First-principles data

Crystal & System & Method & Remark & Relative energy (wurtzite phase = 0) [meV per formula unit] \\
\hline
zinc blende ZnO with Na on 8.33% of the cation sites and Ga on 8.33% of the cation sites & stress-free, one quasi-random Zn40Na4Ga4O48 cell & r²SCAN & not checked against measurements & 3.7 \\